## Nb₃V₂Cr in No. 65
PBEsol results
V/N: 15.0 A^3/atom